According to transition-state theory on r2SCAN+rVV10, the reaction SiCl2(g) + H* → SiHCl2* (insertion in a surface bond) at a surface Si atom on H-terminated Si(001)-(2×1) (2.36 nm² cell) (remark: not checked against measurements) has a log10 of the rate constant of crossing the barrier in s⁻¹ (from the adsorbed state, 800 °C) of 9.8 and a log10 of the rate constant of crossing the barrier in s⁻¹ (from the adsorbed state, 1000 °C) of 10.2. According to transition-state theory on ωB97M-V//r2SCAN+rVV10, the reaction O-Hf(C5H5)(OH)2* + H2O → O-Hf(OH)3* + CpH (co-reactant's ligand exchange; following O-H* + HfCp(NMe2)3 → O-Hf(C5H5)(NMe2)2* + HNMe2 and then O-Hf(C5H5)(NMe2)2* + H2O → O-Hf(C5H5)(NMe2)(OH)* + HNMe2 and then O-Hf(C5H5)(NMe2)(OH)* + H2O → O-Hf(C5H5)(OH)2* + HNMe2; the grafted Hf is bonded to one O of the surface) on α-cristobalite SiO2(101) with 4.9 single silanols per nm² (1.63 nm² cell) (remark: r2SCAN+rVV10 missed its lab check on barriers; a higher saddle may lie on the way) has a log10 of the rate constant of crossing the barrier in s⁻¹ (from the adsorbed state, 300 °C) of 1.7 and a log10 of the rate constant of crossing the barrier in s⁻¹ (from the adsorbed state, 400 °C) of 3.3.